Simulation summary

Task: estimate the PBEsol on HSE06 geometries result for a beryllium substitutional on carbon in 4H-silicon carbide (4H polytype, charge +3, spin 1/2, on the quasi-cubic site of C, about C1 symmetry, nucleus: Si with 3 C at 1.85 to 1.88 Å, with the most spin).
Answer: net spin on the atom (in its Voronoi cell) 0.196 electrons

Q: What does r2SCAN+rVV10 give for the reaction Sn(CF3COO)4* → Sn vacancy + Sn(CF3COO)4(g) at a top Sn atom (originally bonded to 5 O and 1 F) on fluorinated rutile SnO2(110), with 9.3 F per nm² (1.29 nm² cell) (remark: not checked against measurements; a state may be metastable; sensitive to the slab's thickness)?
A: The desorption energy of the etch product is 3.45 eV.

Q: What does rev-vdW-DF2 give for CO2 adsorbed on Si-terminated tetragonal WSi2(112) precovered with 12.9 O per nm² (1.24 nm² cell) (remark: the surface itself rearranges; the layer rearranges into a higher form than its reference, and a lower one may exist; may include a further rebuilding of the surface)?
A: The shortest bond from adsorbate O to surface Si is 1.71 Å, the shortest bond from adsorbate C to surface W is 2.18 Å and the longest O-C bond length within the adsorbate is 1.33 Å.

Task: estimate the PBEsol on HSE06 geometries result for a pair made of a nitrogen substitutional on oxygen and a silicon substitutional on zirconium in monoclinic zirconium dioxide (space group P2$_{1}$/c) (charge 0, spin 1/2, on the O site with 4 Zr at a mean 2.21 Å, about C1 symmetry, nucleus: Zr with 6 O at 2.00 to 2.27 Å and 1 N at 2.86 Å, 2.86 Å from the atom with the most spin) (remark: this charge is never the stable one; the isotropic part lacks core polarization).
Answer: axial ⁹¹Zr hyperfine coupling b (A∥ = a + 2b) -1.27 MHz

Task: estimate the r2SCAN on r2SCAN+rVV10 geometries result for the reaction Se-Se + HCl → Se-Cl + H-Se of one molecule with one Se-Se bond in a-As$_{2}$Se$_{3}$ (one 2.36 Å Se–Se bond picked for a low transition state, attacked Se bonded to 1 Se and 1 As, leaving Se bonded to 1 Se and 1 As at 99° to the bond) (remark: not checked against measurements; a learned potential made the glass).
Answer: energy of the molecule beside the bond before it reacts (relative to the free gas and the empty glass) 0.50 eV

Task: estimate the ωB97M-V//ωB97X-D3(BJ) result for gaseous AlMe2(AsH3) (name: (arsine)dimethylaluminium).
Answer: Al 3p share of the extra electron's orbital in the fragmented anion 34 %, Al 3s share of the extra electron's orbital in the fragmented anion 33 %, C 2p share of the extra electron's orbital in the fragmented anion 10 %, H 1s share of the extra electron's orbital in the fragmented anion 6 %, C 2s share of the extra electron's orbital in the fragmented anion 4 % and share of the extra electron's orbital in the fragmented anion that lies outside the free atoms' occupied shells 10 %

Task: estimate the DD-RSH-CAM result for In on Bi's site in Aurivillius-phase SrBi2Ta2O9 (space group Cmc21) (remark: a further charge may be stable; a lower state may be missing).
Answer: lowest stable charge -2 e

Q: What does r²SCAN give for a Zn atom (bonded to 4 O; 3.90 Å from the defect) at interstitial H (charge -1; as a hydroxyl; nearest metals Zn at 2.4 Å, Zn at 2.4 Å, Zn at 2.7 Å, Zn at 2.7 Å and Zn at 3.0 Å) in a-InZnO (In:Zn = 1:5) (remark: not checked against measurements; a learned potential made the glass; it may ionize in a larger cell; metals trap two of the electrons, and in HSE06 such forms are almost never as stable as charge +1; includes a lasting rearrangement of the glass; without the cell's charged background, about 0.2 eV higher per unit of positive charge; with the core hole its sign may differ)?
A: The initial-state Zn 1s binding-energy shift (relative to its element's mean in the defect-free film) is -0.22 eV and the initial-state Zn 1s binding-energy shift (relative to the same atom without the defect) is 0.04 eV.

Task: estimate the HSE06-D3(BJ)//r2SCAN+rVV10 result for the ligand transfer F* + Ga(CH3)3 → CH3* + GaF(CH3)2, which hands CH3 to a top Mg atom (originally bonded to 5 F) on (110) MgF$_{2}$ (periodic surface cell, 1.58 nm² in area) (remark: r2SCAN+rVV10 missed its lab check on barriers; a higher saddle may lie on the way; a lower path may exist; no saddle was found; the ligand ends on another atom).
Answer: overall barrier (largest rise from any state to a later one, desorption included) 2.62 eV

Task: estimate the r2SCAN+rVV10 with HSE06 band edges result for interstitial carbon in 2H-molybdenum diselenide (space group P6$_{3}$/mmc) (at the chemical-potential limit giving the lowest formation energy, Δμ(C) = 0 eV (elemental reference)) (remark: not converged with the cell's size; a lower state may be missing; not checked against measurements).
Answer: formation energy with Fermi level at valence band top (charge +1) 3.55 eV

Q: What does RPBE on r2SCAN geometries give for a tin substitutional on nitrogen in Nb$_{4}$N$_{3}$ (space group I4/mmm) (most favorable crystallographically distinct site, rich conditions limited only by the pure elements or spontaneous vacancies, no other intermetallics or compounds included) (remark: not checked against measurements)?
A: The solution energy (Nb-rich, Sn from bulk Sn) is 7.14 eV and the solution energy (N-rich, Sn from bulk Sn) is 8.97 eV.

Task: estimate the GGA-PBEsol result for the band of the C-H stretch of CH2 bonded to C and N (the higher in wavenumber of 2 such; one mode per cell) at the reacting site before the step N-Hf(NH2)(NEtMe)2* + NH3 → N-Hf(NH2)2(NEtMe)* + HNEtMe (earlier: Hf(NEtMe)4 binds at N-H and loses NEtMe as HNEtMe, then NH3 replaces the grafted group's NEtMe with NH2, releasing HNEtMe) on β-Si3N4(0001) with 6.0 NH2 and 6.0 NH per nm² (1.5 nm² cell) (remark: not checked against measurements).
Answer: infrared intensity (per cell, field normal to the surface) 4.6 km/mol